Simulation summary

ωB97M-V//r²SCAN+rVV10 predicts that the reaction [C4H11N]* + HfCl4 → [C4H11N]·HfCl4 at a full inhibitor layer of butylamine (bound by BuNH2 → C4H11N*; 1.7 per nm²), less one molecule per cell, on a-Si3N4 surface bearing 4.3 NH2 groups and 4.3 NH groups per nm² (1.16 nm² cell) (remark: not checked against measurements; its edge-sharing tetrahedra may be unusually reactive; one patch of a glass that a learned potential made; the reference layer relaxed to a lower form; the slab has a lower form) has an apparent activation energy relative to the separated reactants of -0.60 eV, an activation energy from the adsorbed state of 2.33 eV, a reaction energy to the adsorbed products, relative to the separated reactants of -0.76 eV and a net reaction energy with reactants and products at infinite separation of 0.69 eV.